[PBEsol] Ni6Zn8Ga in R-3, #148: lowest optical phonon frequency at Γ (imaginary shown as negative) = 46.27 cm⁻¹
[r2SCAN] ordered Ga0.5Al0.5As(11-20) surface in P-3m1, #164, 11.2 Å thick film: γ_surf = 0.32 J m-2
[PBEsol] SrPtTeO6 in P312: bulk modulus K = 104 GPa
[LDA] Sr2TaNbO6 in P4/mmm, neutral O vacancy (next to 1 Nb and 1 Ta), 30-atom cell: N(E) within ~0.4 eV of EF = 0.246 states/eV per atom
[r2SCAN+D3(BJ)] MgCd3Sn2O8 in Pm, #6, point defect Cd_Mg[0], 56-atom supercell, elemental reference states: defect formation energy = 3.14 eV
[PBEsol] Mn6Co5Ni(001) surface in Immm, #71, 18.0 Å thick film: γ_surf = 2.77 J m-2
[r2SCAN] CaMg2Ti2O7 in Imm2, #44, point defect Va_Ti[0], 24-atom simulation cell: total spin magnetic moment of the cell = 4 μB, maximum local spin moment = 0.867 μB
[r2SCAN] RbCaSb(100) surface in P4/nmm, #129, 13.3 Å thick film: calculated Eg = 1.41 eV
[PET-MAD-S 1.6 (machine-learned potential)] Mg6ZnAl in C2/m, #12, point defect Va_Mg[0] (next to 2 Al, 8 Mg and 2 Zn), 32-atom supercell, elemental reference states: defect formation energy = 0.82 eV
[MS-B86bl] ZrTiMoIr in F-43m, #216, point defect Mo_Ir[0], 32-atom supercell, elemental reference states (remark: doubtful: it includes the strain energy of another functional's geometry): defect formation energy = 2.34 eV
[HSEsol] Ca5SbP2 in Fmmm, #69, point defect C_P, on 1 of 8 sublattice sites: N(E) within ~0.4 eV of EF = 0.235 states/eV per atom
[PET-OMat-S (machine-learned potential)] CaMgPt2Al in I-4m2, #119: E_form = -0.90 eV/atom
[r2SCAN+rVV10] orthorhombic MnNiGe in Pnma, #62: N(E) within ~0.4 eV of EF = 0.435 states/eV per atom, spin polarization near EF = -15.12 %, maximum local spin moment = 3.596 μB
[HSE06] CuZn3InS5 in P1, #1: calculated widest band gap in the vicinity of the Fermi level = 2.188 eV, calculated HOMO-LUMO energy gap ΔEHL = 2.188 eV
[HSE06] TiAgF6 in P-1, #2, point defect O_i[0], 32-atom simulation cell (remark: doubtful): calculated widest band gap in the vicinity of the Fermi level = 2.286 eV
[r2SCAN] La4PtSeS2 in Imma, #74: cell volume per atom = 27.1 Å³/atom
[BEEF-vdW] RaPo3 in P4/mbm, #127: calculated minimum direct band gap = 0.870 eV
[PET-OMAD-S (machine-learned potential)] Sc3C in Immm, #71: cell volume per atom = 19.0 Å³/atom
[r2SCAN] Zr2Sn(101) surface in I4/mcm, #140, 10.9 Å thick film: N(E) within ~0.2 eV of EF = 0.729 states/eV per atom
[r2SCAN+rVV10+SOC] Cu2ZnAlSe4 in I-42m, #121, point defect Pb_Al, on 1 of 4 sublattice sites: substitution energy E_sub = 1.93 eV
[PBEsol] CoNiB in Fdd2, (010) surface, 6.9 Å film: mean nearest-neighbor separation = 1.928 Å, separation of the film's two opposite outermost atomic planes = 5.657 Å, shortest interatomic contact = 1.894 Å
[HISS] ordered Hg0.25Zn0.75S(11-20) surface in P3m1, #156, 7.7 Å thick film (remark: doubtful: it includes the strain energy of another functional's geometry): γ_surf = 0.36 J m-2
[PET-MAD-S 1.6 (machine-learned potential)] SnS in P21/m, Se substituting for S, 1 in 16 (remark: doubtful: it includes the strain energy of another functional's geometry): substitution energy E_sub = 0.14 eV
[PBEsol] damiaoite (PtIn2), point defect Hf_Pt, on 1 of 8 sublattice sites: substitution energy E_sub = 3.18 eV